PBEsol ΔSCF on r2SCAN+rVV10 geometries gives an N atom (in C8H24N4Ta; bonded to 2 C and Ta; one of 4 alike) of the adsorbed product of the step O-H* + Ta(NMe2)5 → O-Ta(NMe2)4* + HNMe2 on Ge(100)(2×1) with 0.5 ML OH and 0.5 ML H paired on each dimer, with OH confined to one side of the row (coverage 0.78 per nm²) (remark: its lab check passed, but had no case like this; the product may have lower forms) a BE(N 1s) relative to E_vac of the surface prior to adsorption (single-line experimental calibration) of 402.63 eV.